Calculated properties

* β-trisilicon tetranitride, P–P defect pair (P_{Si}–P_{Si}), net magnetization 0 μB (q = 0), 1 μB (q = -1): DD-r²SCAN (remark: it has rearranged away from the named sites; one charge is never the lowest (negative U); such values missed their lab check) vertical absorption energy for exciting an electron from the defect at charge -1 to the conduction band 3.82 eV, Eem^vert (h⁺ capture, initial q = -1) 3.13 eV
* monoclinic zirconium oxide, N in an interstitial position, net magnetization 0 μB (q = -1), 1 μB (q = -2): HISS (remark: a lower electronic state was found; one charge is never the lowest (negative U); such values missed their lab check) vertical absorption energy for exciting an electron from the defect at charge -2 to the conduction band 4.55 eV